DFT results

When a surface Al atom (bonded to 4 O, and to Cl of the adsorbate; 3.1 Å below the adsorbate-free surface's top heavy atom) beside reacted HfCl4 (split into Cl3Hf (on F and O) and Cl (on Al)) on amorphous Al2O3 surface at a coverage of 7.2 F atoms per nm² (areal coverage of 0.90 per square nanometer) is calculated with PBEsol ΔSCF on r2SCAN+rVV10 geometries (remark: its lab check passed, but had no case like this; one small patch, and a learned potential made the glass; the surface is metastable, as it has a lower form; its calibration, in a metal, may not carry over; other products may be lower), the Al 2p3/2 XPS peak position on a binding-energy scale zeroed at the adsorbate-free surface's vacuum level and calibrated with one measured line is 80.58 eV.
When gaseous TiCl2(OEt)⁻ (anion of: dichloro(ethoxo)titanium) is calculated with ωB97M-V//ωB97X-D3(BJ), the multiplicity of the most stable spin state is 3.
We ran ωB97M-V/SMD//B3LYP-D4 with no outer waters on the aqueous conversion of [Hf(H2PO2)(OH)3(H2O)2] (distorted octahedral, singlet, ligand bound by 1 O) to [Hf(H2PO2)(OH)3(H2O)] (trigonal bipyramidal, singlet, ligand bound by 1 O) (balanced by liquid water; ligand, in any protonation state: hypophosphite) (remark: not checked against measurements) and found that its standard ΔG at 25 °C is 21.2 kJ mol⁻¹.
When S at the Rh/TiN coincidence phase boundary with (111) planes facing each other and Ti-terminated TiN (solute in place of Rh, 1.2 Å away from the interface plane, areal density one solute per 1.00 nm², 16:13 cell matching, rotation angle 13.9°, TiN in-plane strains of -0.4% and -0.4%) is calculated with DFT-r2SCAN (remark: not checked against measurements; an idealized interface, with no sites tried inside the TiN), the E_seg vs. substitutional solute in bulk Rh (E_seg < 0: segregation favored) is -0.74 eV.
When Pb(Ga) in GaN (+1 charge state, 1 × 10²⁰ defects per cm³, excluding phonon scattering by free carriers) is calculated with PBEsol (partly with r2SCAN force constants) + T-matrix and Boltzmann transport (remark: the same calculation in r2SCAN missed its lab check on dopants that give free carriers; from a small supercell, whose images affect the defect strongly), the average phonon-defect scattering rate at 1 THz due to the mass difference only is 0.22 ns⁻¹, the average phonon-defect scattering rate at 1.5 THz due to the mass difference only is 1.5 ns⁻¹, the average phonon-defect scattering rate at 2 THz due to the mass difference only is 7.4 ns⁻¹, the average phonon-defect scattering rate at 3 THz due to the mass difference only is 150 ns⁻¹, the average phonon-defect scattering rate at 4 THz due to the mass difference only is 56 ns⁻¹ and the average phonon-defect scattering rate at 6 THz due to the mass difference only is 33 ns⁻¹.
We ran HSE06 on r2SCAN geometries on a Zn atom (bonded to 5 O; 3.73 Å from the defect) at interstitial H (charge +1; as a hydroxyl; nearest metals Zn at 2.3 Å, In at 2.6 Å, In at 2.6 Å, Zn at 2.6 Å and In at 3.0 Å) in a-InGaZnO (In:Ga:Zn = 4:2:3) (remark: such values missed their lab check; a learned potential made the glass; the structure isn't a minimum in HSE06; includes a lasting rearrangement of the glass) and found that its ⁶⁷Zn NMR quadrupolar coupling parameter C_Q is -14.5 MHz.
When Pca21-phase ZrO2 with lanthanum on 6.25% of its cation sites, 1.56% of its O sites vacant to compensate and a further 1.56% vacant without compensation (stress-free, one Zr30La2O62 SQS, monodomain, 1 = long axis, 3 = polarization direction with fluorite as the nonpolar reference) is calculated with DFT-r2SCAN (remark: not checked against measurements; the gap is narrow, which makes responses unsure), the elastic stiffness constant C44 is 81 GPa, the elastic stiffness constant C55 is 71 GPa and the elastic stiffness constant C66 is 101 GPa.
We ran PBEsol on r2SCAN+rVV10 geometries on a free-standing Hf0.5Zr0.5O2 slab (parent phase: polar orthorhombic Pca21, orientation: (101), cation layers: 12) (polarization along the c axis, alternating Hf/Zr layers, bare surfaces) (remark: not checked against measurements) and found that its E(parent bulk) − E(monoclinic P21/c bulk) is 55.2 meV per cation.
We ran transition-state theory on rev-vdW-DF2//r2SCAN+rVV10 on the reaction N-H* + Ru(EtCp)2 → N-Ru(EtCp)* + EtCpH (Ru(EtCp)2 = bis(ethylcyclopentadienyl)ruthenium) at a full inhibitor layer of butyltrihydroxysilane (bound by Si(nBu)(OH)3 + NH2* → SiC4H11O3* + NH3; 3.4 per nm²), less one molecule per cell, on amorphous Si3N4, surface groups: 4.3 NH2/nm² + 4.3 NH/nm² (1.16 nm² supercell, gas pressure 10 Pa) (remark: not checked against measurements; an unconfirmed saddle; its edge-sharing tetrahedra may be unusually reactive; one patch of a glass that a learned potential made; the reference layer relaxed to a lower form; the separated products may be too high; the slab has a lower form; with estimated vibrations) and found that its log10(net TOF / s⁻¹) at 150 °C, without competing reactions is -29.6, its log10(net TOF / s⁻¹) at 250 °C, without competing reactions is -24.2 and its log10(net TOF / s⁻¹) at 350 °C, without competing reactions is -20.5.
When electron-impact dissociative attachment of ZnCl(OAc) gas forming Zn(OAc) and Cl⁻ is calculated with r2SCAN-D4//ωB97X-D3(BJ) (remark: not checked against measurements), the 0 K thermochemical limit for the reaction is 0.83 eV.
We ran r2SCAN+rVV10//rev-vdW-DF2 on dissociation of adsorbed HCN into CN* and H* on Si-terminated CoSi2(111) (remark: not checked against measurements) and found that its ΔE_r (each adsorbed species calculated separately) is 0.23 eV.
When CH2CHCH2 adlayer on Si-terminated NiSi2(111) (1.15 nm² surface supercell) is calculated with RPBE//rev-vdW-DF2 (remark: not checked against measurements), the average formation energy per adsorbate with respect to CH4 and H2 gases, 0.9 adsorbates/nm² is 3.17 eV, the average formation energy per adsorbate with respect to CH4 and H2 gases, 1.7 adsorbates/nm² is 3.35 eV and the average formation energy per adsorbate with respect to CH4 and H2 gases, 7.8 adsorbates/nm² is 4.03 eV.
We ran rev-vdW-DF2 on AlH(CH3)2Cl/IrAl(110) with mixed Al/Ir termination (remark: a bond is so stretched that an adsorbate may be little more than its pieces) and found that its nearest surface Ir distance from adsorbate Al is 2.56 Å, its nearest-neighbour distance from adsorbate Al to surface Al is 2.91 Å, its nearest surface Ir distance from adsorbate C is 2.24 Å, its nearest surface Al distance from adsorbate Cl is 2.53 Å, its nearest surface Ir distance from adsorbate H is 1.63 Å and its r_max(Al–C), adsorbate-internal bonds is 2.36 Å.
We ran RPBE//r2SCAN+rVV10 on the etch step (*O)3SiF + SF4(g) → (*O)2SiF2 + *OSF3 (SF4 breaking the Si-O back bond) on α-cristobalite SiO2(101) with 4.9 single silanols per nm² (1.63 nm² cell) (remark: r2SCAN+rVV10 missed its lab check on barriers) and found that its E(TS) − E(adsorbed reactants) is 1.78 eV, its saddle-point energy relative to the separated-reactant asymptote is 1.78 eV and its energy barrier for the reverse reaction is 0.16 eV.
When the reaction H2* + Cl* → HCl* + H* on Mo(110) is calculated with rev-vdW-DF2 (remark: not checked against measurements), the ΔE_r (each adsorbed species calculated separately) is 1.48 eV.
When Al (Fm-3m, cubic) (stretched along [111], otherwise unconstrained) is calculated with RPBE, the true stress in tension at 15% strain is 8.37 GPa.